## Y2Sc2InGa2N7 (Imm2)
DFT (PBEsol) results
mean distance from Ga to its 6 nearest neighbours: 2.215 Å

## LiAg2Ga (Fm-3m), (110) surface, 9.0 Å slab
revPBE results
remark: doubtful
density of states within about 0.2 eV of the Fermi level: 0.271 states/eV per atom

## CsK5Cl6 (C2/m), Te substituting for Cl (next to 6 K), Te doping level: 8.33%
mBJ results
remark: doubtful
net spin moment of the cell: 1 μB
largest spin moment on one atom: 0.487 μB

## BN (F-43m), (110) surface, 3.8 Å film
DFT (PBEsol) results
ionization potential: 6.26 eV

## zinc-blende gallium(III) nitride, (110) surface, 8.1 Å slab
r2SCAN meta-GGA results
computed smallest direct gap: 2.010 eV
measured: bulk GaN (zincblende, F-43m): band gap 3.3 eV (0 K)

## Fe2PtNi9 (P-3m1)
SevenNet-0 (machine-learned potential) results
volume: 11.3 Å³ per atom

## Zn2SeTe (Pmn21)
DFT-LDA results
remark: doubtful: it includes the strain energy of another functional's geometry
energy of formation: -0.50 eV per atom

## Cu3Al (Pmmn), (100) surface, 8.3 Å film
r2SCAN meta-GGA results
mean distance to the nearest neighbour: 2.538 Å
distance between the film's outermost nuclei: 6.427 Å
shortest distance between two atoms: 2.529 Å

## Al2PSb (P3m1), (11-20) surface, 10.2 Å slab
HSE06@PBE results
ionization potential: 5.23 eV

## TiIrO4 (Cmmm), (100) surface, 9.6 Å slab
DFT (PBE) results
work function: 5.85 eV

## PbSO3 (P21/m), (010) surface, 5.3 Å film
DFT (PBEsol) results
electron affinity: 2.93 eV

## Ni6In2BiSb (Pmm2), Mn substituting for Ni (next to 1 Bi, 2 In, 6 Ni and 2 Sb), Mn doping level: 16.7%
DFT (PBEsol) results
lattice constant a: 4.192 Å
lattice constant b: 5.141 Å
lattice constant c: 7.415 Å
mean distance from the doped site to its 11 nearest neighbours: 2.621 Å
change in volume per atom: 2.586 %

## W2SSe2Te (P3m1), P substituting for Se (site 2 of 2), P doping level: 5.56%
r2SCAN+D3(BJ) results
lattice constant a: 3.321 Å
lattice constant c: 13.09 Å
mean distance from the doped site to its 3 nearest neighbours: 2.381 Å
change in volume per atom: -0.367 %

## CdPSe3 (R-3), two-dimensional (2D) nanosheet, 2 layers thick
PBE0@PBE results
computed band gap: 2.82 eV
measured: bulk CdPSe3 (rhombohedral, R-3): band gap 2.28 eV

## AlIn3Ga2P2Sb4 (C2)
r2SCAN meta-GGA results
remark: doubtful: the gap is so narrow that the bands may be inverted
hole mass (harmonic mean over directions): 0.083 m_e

## γ-Y2Si2O7 (P21/c), (010) surface, 5.4 Å film
DFT (PBE) results
ionization potential: 6.09 eV